ordered Ga0.2Al0.8N [Immm] (-1.5% uniaxial strain along [010]) was studied in GGA-PBEsol, where its energy relative to the unstrained structure equals 2.137 meV/atom and its σ (uniaxial, tension positive) equals -5.376 GPa. Within r²SCAN, the francium potassium hydride FrK2H3 [P-3m1] is found to have a volume of 26.3 A^3/atom. K2AlF6 [P-3m1] was studied in HSE, where its formation energy from the elements equals -2.81 eV/atom. Within PBEsol+D3, the silver aluminum boride AgAlB4 [Immm] is found to have a volume of 9.2 A^3/atom. Within r²SCAN, ordered AlP0.5As0.375Sb0.125 [P3m1] is found to have a volume of 22.4 A^3/atom. ordered AgAl0.5Ga0.5STe [P1] was studied in GGA-PBEsol, where its volume equals 24.9 A^3/atom. Within HSE, Ti2VMo2 intermetallic [R-3m] is found to have a calculated electronic band gap of 0.00 eV. Mo2Ir intermetallic [I4/mmm] was studied in GGA-PBEsol, where its formation energy from the elements equals -0.11 eV/atom. the indium gallium phosphide InGa2P3 [P63mc] was studied in r²SCAN (remark: doubtful), where its phonon thermal conductivity along the c-axis at 300 K equals 35.17 W/(m K). WRuCoPd intermetallic [Pmmm] was studied in r2SCAN+rVV10 (remark: doubtful: it includes the strain energy of another functional's geometry), where its formation energy from the elements equals 0.09 eV/atom. Within GGA-PBEsol, RuCo2Ag intermetallic [P3m1] (at 9 GPa) is found to have a N(E) within ~0.2 eV of EF of 0.877 states/eV per atom, a ⟨vF⟩ of 3.339 10⁵ m/s, a spin polarisation in the vicinity of the Fermi level of -3.29 % and a largest on-site spin moment of 1.680 μB. TiNbIn intermetallic [I4mm] was studied in mBEEF, where its N(E) within ~0.2 eV of EF equals 1.099 states/eV per atom and its ⟨vF⟩ equals 2.519 10⁵ m/s.